First-principles data

We ran r2SCAN+rVV10 on Ge2SbS3 (P21/m, monoclinic) and found that its highest phonon frequency is 363 cm-1, its mean phonon frequency is 175 cm-1, its Debye temperature of the mean phonon frequency is 337 K, its widest phonon gap is 38 cm-1, its zero point energy is 32.6 meV/atom and its isochoric specific heat at 298 K is 0.382 J/(g K).
We ran r2SCAN + SOC on CaGaN (P4/nmm, tetragonal) (remark: The undoped crystal's own electrons and holes change the coefficient by 10 μV/K or more up to 10²¹ per cm³ at 300 K, up to 10²¹ at 600 K and up to 10²¹ at 900 K, and the second set's often at heavier doping and lower temperature too. Those values, of which some even have their sign reversed, hang on the overlap, and on giving electrons and holes the same relaxation time. r2SCAN can close a real gap. HSE06 gives these bands no gap) and found that its undoped conductivity over relaxation time (300 K) is 360 ×10¹⁸ per Ω m s, its undoped conductivity over relaxation time (600 K) is 360 ×10¹⁸ per Ω m s and its undoped conductivity over relaxation time (900 K) is 360 ×10¹⁸ per Ω m s.
When wolframite-type MnMoO4 (P2/c, monoclinic) (at T = 300 K) is calculated with r2SCAN+U, the frequency below which heat is carried in 100 nm grains (50%) is 97 cm-1 and the frequency below which heat is carried in 100 nm grains (90%) is 286 cm-1.
We ran r²SCAN on Mg5CdS6 (C2/m, monoclinic) and found that its rms displacement along one axis at 298 K (Mg) is 0.097 Å, its rms displacement along one axis at 298 K (Cd) is 0.094 Å and its rms displacement along one axis at 298 K (S) is 0.084 Å.
We ran HSE06 + SOC on negative charge carriers (e⁻) in BeCdGe2P4 (I-4, tetragonal) and found that its Seebeck coefficient at 900 K (doping 1e+18 per cm³) is -661 μV/K, its Seebeck coefficient at 900 K (doping 1e+19 per cm³) is -464 μV/K, its Seebeck coefficient at 900 K (doping 1e+20 per cm³) is -281 μV/K and its Seebeck coefficient at 900 K (doping 1e+21 per cm³) is -148 μV/K.
We ran r²SCAN on luzonite-type In0.25Ga0.75N and found that its highest mode slope is 4.4 cm-1/GPa, its highest mode Gruneisen parameter is 1.17, its least Gruneisen parameter of modes from 50 cm-1 is 0.0 and its bulk modulus is 179 GPa.
We ran r²SCAN on orthorhombic AgGaS2 and found that its refractive indices for light polarised (along a) is 2.452, its refractive indices for light polarised (along b) is 2.473 and its refractive indices for light polarised (along c) is 2.505. Experiment gives AgGaS2 (I-42d) a refractive index of 2.62 (single crystal, at 530 nm, along c, 293 K). Experiment gives AgGaS2 (chalcopyrite, I-42d) a refractive index of 2.395 (single crystal, at 5300 nm, in the basal plane).
When Zr2Pd3Cu (P4mm, tetragonal) is calculated with r²SCAN, the plasma energy (a) is 4.3 eV and the plasma energy (c) is 3.3 eV.